{"formula": "ordered Hf0.5Zr0.5O2", "sg": "Pc", "case": "tungsten-for-hafnium substitution, net spin 1 μB at charge -5 and 0 μB at charge -6", "xc": "DFT-HSE06", "remark": "one charge is never the lowest (negative U); the same atoms are lower as another defect; a lower electronic state was found; an unsure charge correction; such energies were too low in their lab check", "vertical absorption energy for exciting an electron from the defect at charge -6 to the conduction band [eV]": 1.18}
{"formula": "monoclinic HfO2", "case": "silver interstitial defect, net spin 1 μB at charge 0 and 0 μB at charge -1", "xc": "DFT-r2SCAN", "remark": "one charge is never the lowest (negative U); such energies were too low in their lab check", "vertical absorption energy for exciting an electron from the defect at charge -1 to the conduction band [eV]": 2.15}
{"formula": "baddeleyite (ZrO2)", "case": "tellurium-for-oxygen substitution, on the O site with 3 Zr neighbours at a mean 2.09 Å, net spin 0 μB at charge 0 and 1 μB at charge -1", "xc": "DFT-r2SCAN", "remark": "such energies were too low in their lab check", "vertical absorption energy for exciting an electron from the defect at charge -1 to the conduction band [eV]": 0.74}
{"formula": "beta-Ga2O3", "case": "vacancy-vacancy pair (V_O–V_O), on the O site with 3 Ga neighbours at a mean 1.91 Å and the O site with 3 Ga neighbours at a mean 1.87 Å, net spin 1 μB at charge +3 and 0 μB at charge +2, in a metastable form at charge +3", "xc": "DFT-r2SCAN", "remark": "one charge is never the lowest (negative U); the pair isn't bound at some charges; one charge would lose its carrier to a band; the host also self-traps holes; such energies were too low in their lab check", "vertical photoionization energy for hole emission from charge state +3 [eV]": 1.38}
{"formula": "diamond cubic Si", "sg": "Fd-3m", "case": "interstitial Fe next to interstitial H, net spin 2 μB at charge +1 and 3 μB at charge 0, in a metastable form at charge 0", "xc": "DFT-r2SCAN", "remark": "such energies were too low in their lab check", "vertical absorption energy for exciting an electron from the defect at charge 0 to the conduction band [eV]": 0.70, "vertical transition energy for radiative hole capture, initial charge state 0 [eV]": 0.07}